Calculated properties

CuPN2 (space group I-42d) by r2SCANh => net moment 0.00 μB/atom
KC$_3$O$_5$N$_4$H (space group P$\bar{1}$) by r²SCAN => energy of formation -0.28 eV/atom
ReNi (space group P4/mmm) by r²SCAN => energy of formation 0.10 eV/atom
PbSc3N2 (space group P63/mmc), (10-10) surface by GGA-PBEsol => work function 3.14 eV